Calculated properties

DFT-PBEsol run on orthorhombic La2Pt5Zn5 [Pmmm], substitutional Co on the Pt site (Co(Pt)) (next to 6 Zn), 1 in 10 finished: substitution energy E_sub = 1.68 eV
DFT-r2SCAN run on cubic V6RuCo [Pm-3], substitutional Cu on the Co site (Cu(Co)), 1 in 4 finished: substitution energy E_sub = 0.64 eV
optPBE-vdW run on orthorhombic Mg2LaPd [Cmcm], substitutional Pb on the Mg site (Pb(Mg)), 1 in 12 finished: substitution energy E_sub = -0.25 eV
DFT-r2SCAN run on trigonal TiSnTaSe6 [P3m1], substitutional In on the Sn site (In(Sn)), 1 in 4 (remark: doubtful: it includes the strain energy of another functional's geometry) finished: substitution energy E_sub = 0.00 eV
DFT-r2SCAN run on orthorhombic In2PAs [Pmn21], substitutional Zn on the In site (Zn(In)) (next to 4 As), 1 in 16 (remark: doubtful) finished: substitution energy E_sub = 0.69 eV
PET-OMAD-S (machine-learned potential) run on Nb2CN [P-6m2], Si substituting for C, 1 in 8 finished: substitution energy E_sub = 3.65 eV
DFT-HSE06 run on tetragonal Nb2Pd9Bi [P4/mmm], substitutional Ta on the Nb site (Ta(Nb)), 1 in 4 finished: substitution energy E_sub = -0.30 eV
r2SCAN+D3(BJ)-ATM run on orthorhombic Ba5SnGe2 [Fmmm], substitutional Rb on the Ba site (Rb(Ba)) (14-fold site), 1 in 20 finished: substitution energy E_sub = 0.75 eV
DFT-r2SCAN run on orthorhombic Mg2SiO4 [Cmc21], substitutional Ru on the Si site (Ru(Si)), 1 in 6 finished: substitution energy E_sub = 5.26 eV
OFR2 run on hexagonal CaRu6P4 [P-6m2], substitutional Se on the P site (Se(P)) (9-fold site), 1 in 12 (remark: doubtful: it includes the strain energy of another functional's geometry) finished: substitution energy E_sub = 2.02 eV
DFT-HSE06 run on Mg2HgZn2Se5 [I-4m2], As substituting for Se (next to 4 Mg), 1 in 25 finished: substitution energy E_sub = 3.39 eV
DFT-r2SCAN run on cubic TiTa6W [Pm-3], substitutional Hf on the Ti site (Hf(Ti)), 1 in 4 finished: substitution energy E_sub = 0.43 eV